DFT results

r²SCAN+rVV10 predicts that CsBeBr3 in Immm has a total magnetic moment per atom of 0.00 Bohr magnetons per atom.

r²SCAN gives LiSrSn2 in Cmcm a total magnetic moment per atom of 0.00 Bohr magnetons per atom.

r²SCAN predicts that cubic perovskite RbGeBr3 has a total magnetic moment per atom of 0.00 Bohr magnetons per atom.

r²SCAN+rVV10 predicts that BaHo2S4 in Pnma (remark: 4f moments left out) has a total magnetic moment per atom of 0.00 Bohr magnetons per atom.

HSE06+D3 predicts that InAlTe2 in R3m has a total magnetic moment per atom of 0.00 Bohr magnetons per atom.

PBEsol predicts that Hf2NS in P63/mmc has a total magnetic moment per atom of 0.00 Bohr magnetons per atom.

HSE06+D3 predicts that LiCaBi in Pnma has a total magnetic moment per atom of 0.00 Bohr magnetons per atom.

r²SCAN predicts that Th2RhIrSi2 in P-6m2 has a total magnetic moment per atom of 0.00 Bohr magnetons per atom.

r²SCAN+rVV10 gives Rb3(PF6)2I in R-3c a total magnetic moment per atom of 0.00 Bohr magnetons per atom.

PBEsol gives K4Ga3AlSi4O16 in I-4 a total magnetic moment per atom of 0.00 Bohr magnetons per atom.

r²SCAN+rVV10 predicts that Na4P2Se6 in Cmce has a total magnetic moment per atom of 0.00 Bohr magnetons per atom.

r²SCAN gives Li2YCu2Si2 in P63/mmc a total magnetic moment per atom of 0.00 Bohr magnetons per atom.